First-principles data

| compound | space group | case | theory | remark | result |
|---|---|---|---|---|---|
| NiSi (MnP-type), (111) twin boundary, Sb on Si site | - | 1 solute atom per 1.14 nm² | RPBE | not checked against measurements; the cut leaves faces that lie above the crystal's plain ones | Rice-Wang change in the work of separation per solute atom (negative if embrittling) (solute at its most stable site on either fracture surface) -1.73 eV |
| TaN | P-6m2 | free-standing 0.46 nm diameter [10-10] nanowire, 8 atoms per repeat, as Ta4N4 | RPBE on rescaled r²SCAN geometries | not checked against measurements; partly reconstructed from the ideal cut | excess energy over the bulk crystal (0 K) 1.347 eV/atom; excess energy per nominal surface area (0 K) 2.29 J/m² |
| Ta(OH)4(H2O)2⁺ (aq) | - | geometry: distorted octahedral, multiplicity: 1 | B3LYP-D4/C-PCM with no outer waters | - | highest harmonic wavenumber 3823 cm-1 |
| bare Cu(111) surface | - | ordered monolayer of the phosphonic acid C6H7O3P (R-PO(OH)2 → RPO3H* + ½ H2, R = phenyl), Γ = 4.55 molecules nm⁻², 2/cell | rev-vdW-DF2 | not checked against measurements | reaction energy per molecule (from the uncoated surface and the gas, negative if favourable) -1.65 eV; reaction energy per area (from the uncoated surface and the gas, negative if favourable) -7.5 eV/nm²; work function of the uncoated surface 5.08 eV |
| V_O filled by two H in low-density amorphous InGaZnO4 (mass density 5.53 g/cm³) | - | - | HSE06 (relaxed in HSE06) | a learned potential made the glass; not checked against measurements | standard deviation over sites of the reaction energy per H of filling the vacancy from H2 gas (charge 0 when empty and 0 when filled, Fermi level at the conduction band minimum) 0.34 eV; standard deviation over sites of the reaction energy per H of filling the vacancy from H2 gas (charge +2 when empty and 0 when filled, Fermi level at the conduction band minimum) 0.38 eV |
| clean m-ZrO2(-111) | - | C atom (in C3H9Si; bonded to 3 H and Si; one of 3 alike) of reacted SiMe3(NHSiMe3) (split into C3H9Si (on O) and C3H10NSi (on Zr)), adsorbed at a surface density of 0.75 × 10¹⁴ per cm² | PBEsol ΔSCF on r²SCAN+rVV10 geometries | not checked against measurements; other products may be lower | core-level C 1s binding-energy shift (relative to C bonded to 3 H and Si in gaseous SiMe3(NHSiMe3)) -0.30 eV |
| HZO (HfZrO4) | Pc, monoclinic | Sb replacing Hf, polar orthorhombic phase, Hf and Zr in alternate (001) planes, charge -2, spin 1/2, about C1 symmetry, nucleus: Zr with 7 O at 2.08 to 2.29 Å, 3.33 Å from the atom with the most spin | r²SCAN on HSE06 geometries | not checked against measurements; this charge is never the stable one; a lower, rearranged state exists | quadrupole coupling eQVzz/h of ⁹¹Zr 23.8 MHz |
| a-InZnO (In:Zn = 1:5) | - | O atom (bonded to 1 In and 3 Zn; 3.47 Å from the defect) at interstitial H (charge -1; as H on metal; nearest metals Zn at 1.6 Å, Zn at 1.7 Å, Zn at 2.7 Å, Zn at 2.7 Å and Zn at 2.8 Å) | LAK on r²SCAN geometries | such values missed their lab check; a learned potential made the glass; usually not the lowest form at this charge | quadrupole coupling C_Q of ¹⁷O -2.25 MHz |